Simulation summary

Q: What does SevenNet-0 (machine-learned potential) give for TaAg8 (I4/mmm)?
A: The heat of formation is 0.2 eV atom⁻¹.

Q: What does DFT-r2SCAN give for Nb2Ru5Al (Pmmm, no. 47)?
A: The heat of formation is -0.3 eV atom⁻¹.

Task: estimate the revTPSS result for Cr3Ni5 (Cmmm, no. 65) (remark: doubtful).
Answer: heat of formation 0.0 eV atom⁻¹

Task: estimate the DFT-PBEsol result for ZrNbGa4 (P6/mmm, no. 191).
Answer: heat of formation -0.3 eV atom⁻¹

Q: What does r2SCAN+rVV10 give for PbAl2HfO6 (Amm2, no. 38)?
A: The heat of formation is -3.1 eV atom⁻¹.

Q: What does HSE06+D3(BJ) give for Mo3S3Se2Te (Cm, no. 8) (remark: doubtful: it includes the strain energy of another functional's geometry)?
A: The heat of formation is -0.8 eV atom⁻¹.

Q: What does SevenNet-l3i5+D3(BJ) (machine-learned potential) give for NICl6 (P-421m, no. 113)?
A: The heat of formation is 0.0 eV atom⁻¹.

Task: estimate the DFT-HSE06 result for Sr2CuN2O8 (C2/m, no. 12).
Answer: heat of formation -1.2 eV atom⁻¹

Q: What does rMS-RPBEl give for ZrWCoSi2 (I-4m2, no. 119) (remark: doubtful: it includes the strain energy of another functional's geometry)?
A: The heat of formation is -0.3 eV atom⁻¹.

Q: What does DFT-r2SCAN give for BiNi2GaO6 (R3, no. 146)?
A: The heat of formation is -1.3 eV atom⁻¹.

Task: estimate the DFT-PBEsol result for FePdNi (Cmcm, no. 63).
Answer: heat of formation 0.0 eV atom⁻¹

Q: What does DFT-HSE06 give for CdSnZn2Te4 (C2/m, no. 12) (remark: doubtful: it includes the strain energy of another functional's geometry)?
A: The heat of formation is -0.3 eV atom⁻¹.